First-principles data

Q: What does HISS give for a Cu1 Eu1 Ga3(100) slab (I4mm) (8.4-Å-thick slab) (remark: not the ground state)?
A: The work function φ is 4.0 eV.

Task: estimate the r2SCAN result for a Pd5 Zn6(010) slab (C2/m) (12.8-Å-thick slab).
Answer: work function φ 4.5 eV

Q: What does r2SCAN+D3(BJ) give for the (11-20) surface of ZrTiB4 (P6/mmm) (7.7 Å film)?
A: The work function φ is 4.2 eV.

Task: estimate the PBEsol result for an Au2 Sb1(0001) slab (P63/mmc) (4.3-Å-thick slab).
Answer: work function φ 4.8 eV

Task: estimate the vdW-DF-C09 result for a (100) film of Pd2 Pt2 Sn1 (~9 Å thick ({100} of the parent tetragonal lattice), outermost Pd replaced by Cu).
Answer: work function φ 4.7 eV

Task: estimate the PBEsol+SOC result for the (100) surface of NpPd2Si2 (I4/mmm) (6.0 Å film) (remark: not the ground state).
Answer: work function φ 4.1 eV

Task: estimate the HSE12+SOC result for an In1 Pd1 Pt1 Zr1(110) slab (F-43m) (6.9-Å-thick slab).
Answer: work function φ 4.1 eV

Task: estimate the LDA result for a Mo1 Pd3(100) slab (I4/mmm) (3.8-Å-thick slab).
Answer: work function φ 5.4 eV

Q: What does LDA give for the V(Co) (q = 0) defect in a sheet of Co1 Pt1 Se4 (supercell of 36 atoms) (remark: doubtful)?
A: The work function φ is 5.5 eV.

Task: estimate the PBEsol result for the (101) surface of Pd2AgCu3 (P4/mmm) (11.4 Å film).
Answer: work function φ 4.7 eV

Task: estimate the PBEsol result for the (11-20) surface of TaWMo4Al2 (R-3m) (11.1 Å film).
Answer: work function φ 4.7 eV

Task: estimate the PBEsol result for an Al1 Nb5 W4(101) slab (P4/mmm) (6.4-Å-thick slab).
Answer: work function φ 4.0 eV

Task: estimate the r2SCAN result for the (110) surface of FeCo4 (I4/m) (13.2 Å film).
Answer: work function φ 4.2 eV

Q: What does HSE06 give for a (101) film of Ag6Al (about 9 Å thick ({771} on the underlying cubic axes), with Cu for the outermost Ag)?
A: The work function φ is 4.1 eV.

Q: What does rev-vdW-DF2 give for a Ca1 La2 Zn1(110) slab (P4mm) (7.7-Å-thick slab)?
A: The work function φ is 2.9 eV.

Task: estimate the HSE06 result for a Ge2 Ni3 Zr1(10-10) slab (P63/mmc) (3.4-Å-thick slab).
Answer: work function φ 4.5 eV